First-principles data

[r²SCAN] C (carbon) (space group #227), He interstitial at the Lomer dislocation, Burgers vector 1/2⟨110⟩, line along ⟨110⟩, glide plane (001), core structure: 5/7 ring, one defect per 10.1 Å of line (remark: the crystal between the cell's cores is strongly sheared): nearest-neighbor distance of He at the dislocation core, charge state 0 = 1.87 angstrom, Löwdin charge on He at the dislocation core in charge state 0 = 0.07 e, separation between the most favourable binding site and the centre of the dislocation core in charge state 0 = 0.3 angstrom, percentage excess in Voronoi volume, in the pristine core, at its preferred site in charge state 0 = 7.5 %